compound, space group, system, theory, remark, result
amorphous InGaZnO4 (cooled at 270 K/ps), -, "Zn atom (bonded to 5 O; 3.48 Å from the defect) at interstitial H (charge +1; as a hydroxyl; nearest metals Zn at 2.5 Å, In at 2.8 Å, In at 2.8 Å, Ga at 3.0 Å and In at 3.1 Å)", LAK on r²SCAN geometries, such values missed their lab check; a learned potential made the glass, QCC C_Q for Zn-67 33.3 MHz
Al₃Zr₄, "P6/mmm, hexagonal", "single-crystalline, (101̄0) top surface, in-plane current with I ⟂ [0001], specularity parameter p = 0 at all surfaces", r²SCAN + a Boltzmann size-effect model, not checked against measurements; its bulk resistivity comes from a calculation that missed its lab check, resistivity of a 5 nm wide square wire at 295 K 67.6 uOhm cm; resistivity of a 10 nm wide square wire at 295 K 48.5 uOhm cm; resistivity of a 20 nm wide square wire at 295 K 38.7 uOhm cm
"layered hexagonal AlN co-doped with 16.7 cat% Zn and 8.33 cat% Ta, held flat", -, "fully relaxed Al₃₆Zn₈Ta₄N₄₈ supercell, one special quasi-random structure", r²SCAN+rVV10, -, cell volume divided by the number of cation sites 20.56 Å³; lattice parameter ratio c/a 1.270
N segregant at the Σ3 (111)[11̄0] STGB in bcc W, -, one segregated atom for every 0.70 nm² of boundary, RPBE, only its sign in r2SCAN was checked against measurements, "ΔW_sep per solute atom (Rice-Wang), as-cleaved solute site, negative for embrittlement 0.05 eV"
gas-phase reaction Ge(vinyl)Cl3 → GeCl3 + vinyl, -, -, PBE0-D3(BJ), -, reactant Ge-C distance to the leaving group 1.911 Å; total bond order to the leaving ligand (Wiberg-Mayer analysis) 0.88; compliance-based force constant of the bond that breaks 287 N/m; atoms-in-molecules (AIM) charge on the leaving ligand in the reactant -0.27 e; unrelaxed electronic dissociation energy 368 kJ/mol
a-In–Ga–Zn–O with cation ratio In:Ga:Zn = 1:4:1, -, "12 Zn atoms, undefected host, quenched structure no. 2", HSE06 on r²SCAN geometries, such values missed their lab check; a learned potential made the glass, mean absolute C_Q(⁶⁷Zn) (all sites) 18.7 MHz; ⟨abs(C_Q)⟩ of ⁶⁷Zn over the 7 sites with 4 Zn–O bonds each 22.1 MHz; ⟨abs(C_Q)⟩ of ⁶⁷Zn over the 5 sites with 5 Zn–O bonds each 14.0 MHz
hydroxylated alpha-phase Al₂O₃ (0001) with 15.3 × 10¹⁴ bridging OH groups per cm², -, "Si atom (bonded to 2 F, and to O of the surface) of intact adsorbed SiF2, adsorption density 0.73 nm⁻²", r²SCAN on r²SCAN+rVV10 geometries, -, "Q_Bader of Si (ground state) 1.77 e; atoms-in-molecules (AIM) charge on Si with the core vacancy present and its charge counted 2.15 e; number of electrons gained by the adsorbate on core-hole formation from Bader analysis, which overestimates the charge transfer 0.34"
As₄Ta₅, "I4/m, tetragonal", at the r2SCAN equilibrium geometry, r²SCAN + Boltzmann transport with a constant relaxation time, this method missed its lab check on Hall coefficients for a constant mean free path; so anisotropic that a polycrystal's value can lie far from the mean, "ordinary Hall coefficient R_0 at 295 K in a weak field parallel to a (negative for electron-like carriers) 0.586 ×10⁻¹⁰ m³/C; R_H (ordinary, B → 0, B ∥ c, T = 295 K, negative if electron-like) -36.9 ×10⁻¹⁰ m³/C; direction-averaged ordinary low-field Hall coefficient R_H at 295 K (negative for electrons) -11.9 ×10⁻¹⁰ m³/C"